{"formula": "BaY3F11", "sg": "Pmma", "xc": "r²SCAN", "volume [Å³/atom]": 20.4}
{"formula": "Ag5Br2F3", "sg": "C2/m", "xc": "r²SCAN", "volume [Å³/atom]": 18.3}
{"formula": "SrCd4O5", "sg": "I4/m", "xc": "r²SCAN", "volume [Å³/atom]": 13.8}
{"formula": "RbBiMnI6", "sg": "P312", "xc": "r²SCAN+U+rVV10", "volume [Å³/atom]": 44.4}
{"formula": "Fr2PtSb2", "sg": "Cmcm", "xc": "r²SCAN+rVV10", "volume [Å³/atom]": 40.0}
{"formula": "MgFe3Rh4", "sg": "Pmmm", "xc": "r²SCAN", "volume [Å³/atom]": 13.7}
{"formula": "Ca2NiAg", "sg": "Amm2", "xc": "r²SCAN", "volume [Å³/atom]": 24.1}
{"formula": "CaScPdPt", "sg": "F-43m", "xc": "r²SCAN", "volume [Å³/atom]": 19.1}
{"formula": "MnPdAs", "sg": "Pnma", "xc": "r²SCAN", "volume [Å³/atom]": 16.0}
{"formula": "BaSr2MgO", "sg": "P4/mmm", "xc": "r²SCAN+rVV10", "volume [Å³/atom]": 31.1}
{"formula": "BiSnSe3", "sg": "P21/m", "xc": "r²SCAN+rVV10", "volume [Å³/atom]": 28.6}
{"formula": "YPdAu2", "sg": "Fmmm", "xc": "r²SCAN", "volume [Å³/atom]": 18.8}